DFT (LDA) predicts that AlFeNiTi (F-43m, No. 216) (+4.5% biaxial (001) strain at constant perpendicular cell length) (remark: doubtful) has a strain energy of 57.93 meV/atom and an average of the two in-plane principal stresses (tension taken as positive) of 16.08 GPa.

DFT (PBEsol) predicts that Rb2K2BeAsP (R3m) (-2% uniaxial strain along [11-20]) has a strain energy of 1.084 meV/atom and a uniaxial stress (tension positive) of -0.509 GPa.

hybrid DFT (HSE06) gives zinc-blende indium(III) antimonide (+1% uniaxial deformation along [110]) a strain energy of 1.002 meV/atom.

rigid-ion Morse (force field) gives Ruddlesden-Popper strontium orthotitanate (I4/mmm, No. 139) (+1% equibiaxial strain in (110)) a strain energy of 2.189 meV/atom and an average of the two in-plane principal stresses (tension taken as positive) of 2.486 GPa.